Simulation summary

amorphous In-Ga-Zn oxide (In:Ga:Zn = 1:3:6), O atom (bonded to 2 Ga and 1 Zn; 3.02 Å from the defect) at an O vacancy with one H 2.3 Å away (charge -1; as H on metal; the missing O was bonded to 1 Ga and 3 Zn; the metals nearest to the vacant site are Ga at 1.5 Å, Zn at 1.7 Å, Zn at 1.7 Å, Zn at 2.6 Å and In at 3.4 Å) / LAK on r²SCAN geometries (remark: such values missed their lab check; a learned potential made the glass; metals trap two of the electrons, and in HSE06 such forms are almost never as stable as charge +1) / quadrupole coupling C_Q of ¹⁷O 4.34 MHz
α-cristobalite SiO2(101) surface with 4.9 single silanol groups per nm², C atom (in a molecule with no bond to the surface; bonded to H, 2 C and Mo; one of 12 alike) of intact adsorbed Mo(C6H6)2, coverage 0.61 per nm² / HSE06 ΔSCF on r²SCAN+rVV10 geometries (remark: its lab check passed, but had no case like this) / core-level C 1s binding energy (from the vacuum level of the adsorbate-free surface, calibrated to one measured line) 290.09 eV
Si(100)-(2×1):H with one H per dimer atom, etch step (*Si)2(*SiH)Si• + BCl3(g) → (*Si)2(*SiH)SiCl + BCl2(g) (the dangling bond taking Cl from BCl3), 1.18 nm² cell / HSE06-D3(BJ)//r²SCAN+rVV10 with a CCSD(T) cluster correction (remark: not checked against measurements) / adsorption energy before reaction (negative if bound) -0.42 eV / reaction energy (from the separated reactants to the separated products) 0.85 eV / reaction energy (from the separated reactants to the adsorbed products, before desorption) 0.62 eV / desorption energy of the gaseous product 0.23 eV
ordered GeSe0.25S0.75 [P-1], Hf dopant on a Ge site, an ordered alloy, on the 2i site with 3 S neighbours at a mean 2.44 Å / r²SCAN+rVV10 with HSE06 band edges (remark: a further charge may be stable) / highest stable charge 2 e / lowest stable charge 0.00 e
bare (0001)-oriented ruthenium surface, C atom (bonded to H, O and 2 C; one of 4 alike) of intact adsorbed Ti(OiPr)4, coverage 0.63 per nm² / r²SCAN ΔSCF on r²SCAN+rVV10 geometries (remark: its lab check passed, but had no case like this) / core-level C 1s binding energy (from the Fermi level, calibrated to one measured line) 286.18 eV
the reaction CCHCO* → CHC* + CO* on Ir(100) / harmonic transition-state theory on optB88-vdW//rev-vdW-DF2 (remark: the same calculation in rev-vdW-DF2 missed its lab check on barriers) / log10 of the forward rate constant in s⁻¹ (200 °C) 10.7 / log10 of the forward rate constant in s⁻¹ (300 °C) 11.1 / log10 of the forward rate constant in s⁻¹ (400 °C) 11.4 / log10 of the backward rate constant in s⁻¹ (300 °C, per site at unit coverages) -1.1
Si diffusion along the symmetrical [1-10] tilt boundary (Σ = 3, (111) boundary plane) in body-centred cubic Mo / PBEsol (remark: the same calculation in r2SCAN missed its lab check) / segregation energy from its most stable site in bulk Mo (negative if bound) -0.81 eV
CH2CHCH adsorbed on Al/Rh-terminated RhAl(110) precovered with 5.9 AlCl per nm², 1.01 nm² cell / rev-vdW-DF2 (remark: this method missed its lab check on clean surfaces; an adsorbed state may be short-lived) / formation energy (against CH4(g) and H2(g)) 4.38 eV / change in adsorption energy from the clean surface (positive if weaker) 1.17 eV
dissociation of adsorbed IrCl(CO)3 into Ir(CO)3* and Cl* on the Al/Ir-terminated (110) surface of IrAl at a Cl precoverage of 5.9 nm⁻², 1.02 nm² cell / optB88-vdW//rev-vdW-DF2 (remark: the same calculation in rev-vdW-DF2 missed its lab check on clean surfaces' barriers; the layer rearranges into a higher form than its reference, and a lower one may exist; an adsorbed state may be short-lived; the barrier may be far too high, as the top wasn't joined to the reactant; no saddle, as the path falls straight to the products) / energy of the proposed path's top above the adsorbed reactant 0.62 eV
acidic Si–O hydrolysis (cluster: Si(OH)F2-OSiH3, model for: SiO2, etchant: aq. H3O⁺), 2 further explicit waters, etchant at 1 mol/L, associative path / ωB97M-V/SMD//B3LYP-D4 (remark: this method missed its lab check; probably too high, as the hydronium must stay beside the bond) / Gibbs energy of the third intermediate relative to the separated reactants (adduct, 25 °C) 67.7 kJ/mol / Gibbs energy of the fourth transition state relative to the separated reactants (Si-O breaks, 25 °C) 69.5 kJ/mol / Gibbs energy of the product complex relative to the separated reactants (25 °C) 46.7 kJ/mol
zinc blende ZnS, V_{Zn}-mediated In_{Zn} diffusion, path: the lowest for long-range travel, charge -1 / r2SCAN (remark: not checked against measurements) / migration barrier 1.41 eV
single In adatom on bare rutile TiO2(110), unreacted with the surface / r²SCAN+rVV10 (remark: this method missed its lab check; depends on the slab's thickness) / binding energy against the free atom (positive if bound) 2.72 eV
gas-phase protolysis NiCp2 + CH3CH2OH → Ni(CH3CH2O)Cp + CpH / transition-state theory with Eckart tunneling on ωB97M-V//ωB97X-D3(BJ) (remark: this method missed its lab check on rates) / log10 of the reaction probability per collision (100 °C, high-pressure limit) -18.3 / log10 of the reaction probability per collision (200 °C, high-pressure limit) -15.5 / log10 of the reaction probability per collision (300 °C, high-pressure limit) -13.6 / log10 of the reaction probability per collision (400 °C, high-pressure limit) -12.3
SiO2 on a 4H-SiC(1-100) substrate, O atom (bonded to 1 C at 1.44 Å and 1 Si at 1.62 Å with an angle of 122°; 2.6 Å from the defect's centre; 1.0 Å into the amorphous SiO2 from the interface) at a Si dangling bond (backed by three C) (charge 0; spin moment 1 μB; 0.4 Å into the 4H-SiC from the interface) in a stack / r²SCAN ΔSCF on HSE06 geometries (remark: atoms' shifts narrowly missed their lab check; one small model of the interface; the mean of any spin-split line) / core-level O 1s binding-energy shift (relative to the mean line inside the amorphous SiO2 without the defect) -0.62 eV
near-interface N dangling bond back-bonded to two Si for Si3N4 on polar GaN faces, 5.4 Å into the amorphous Si3N4 from interface 1, the Ga face, (0001), of GaN against Si3N4 / r2SCAN (remark: one site in one model; the same calculation in HSE06 missed its lab check) / transition level above valence band of GaN (+1/0) 0.81 eV / transition level above valence band of GaN (0/-1) 1.35 eV
a Se vacancy with added NH near the interface of amorphous HfO2 on monolayer WSe2, 1.6 Å into the monolayer WSe2 from interface 1 / HISS (remark: one site in one model; a metastable level in HSE06; the passivant doesn't stay bonded at the defect; the same calculation in HSE06 missed its lab check) / transition level above valence band of monolayer WSe2 (-1/-2) 1.55 eV